Computed values

Ca<sub>2</sub>La<sub>2</sub>RhPt<sub>2</sub> in No. 12 was studied in r2SCAN, where its calculated E<sub>g</sub> equals 0.00 eV. Ba<sub>3</sub>AgBiO<sub>6</sub> in No. 167 was studied in r2SCAN, where its single-crystal elastic constant C11 equals 134 GPa, its single-crystal elastic constant C12 equals 66.5 GPa, its single-crystal elastic constant C13 equals 53.2 GPa, its single-crystal elastic constant C33 equals 171 GPa, its single-crystal elastic constant C44 equals 26.3 GPa and its single-crystal elastic constant C14 equals -6.6 GPa. Within r2SCAN, BiTa(P<sub>2</sub>O<sub>7</sub>)<sub>2</sub> in No. 14 is found to have an electron effective mass of 1.30 m_e. α-PbAlO(BO<sub>3</sub>) was studied in HSE06, where its calculated smallest direct band-gap energy E<sub>g</sub>,dir equals 4.15 eV, its calculated band gap including spin-orbit coupling equals 3.86 eV and its calculated minimum direct band gap with spin-orbit coupling equals 3.91 eV.